First-principles data

According to transition-state theory on r²SCAN+rVV10 (no better than guessing on published processes), the initial uptake of tricarbonyl(1,3-cyclohexadiene)ruthenium after the inhibitor 3-hexyne (100 Pa; a full layer wherever it stays) on bare Ru(0001) versus amorphous SiO2 with 4.1 OH per nm² (precursor at 10 Pa) (remark: this method missed its lab check on sticking probabilities; first steps on ideal surfaces, not a film's selectivity; one patch of a glass that a learned potential made; the limits are for a further step that takes 1 s or no time; the slab has a lower form; this approach missed its lab check on selectivity; uptake on Ru(0001) is rough; uptake on SiO2 may be too low) has a log10 uptake-rate ratio, Ru(0001) over SiO2, at 150 °C (lower bound) of -14.9, a log10 uptake-rate ratio, Ru(0001) over SiO2, at 250 °C (lower bound) of -12.5, a log10 uptake-rate ratio, Ru(0001) over SiO2, at 350 °C (lower bound) of -11.2, a log10(uptake rate on Ru(0001) / uptake rate on SiO2) at 150 °C, upper limit of -7.1, a log10(uptake rate on Ru(0001) / uptake rate on SiO2) at 250 °C, upper limit of -3.8 and a log10(uptake rate on Ru(0001) / uptake rate on SiO2) at 350 °C, upper limit of -4.1.